PBEsol run on MoSi in Pm-3m, wavelength: 633, thickness: 10 finished: contrast of the reflectance between polarisations at 633 nm = 0 points
r²SCAN run on strontium stannate in Imma finished: hole mass in the heaviest direction = 3.25 mₑ, holes' distance to the next band at their edge = 0.54 eV, electrons' least distance to the next band, among the states near their edge = 3.79 eV, holes' least distance to the next band, among the states near their edge = 0.14 eV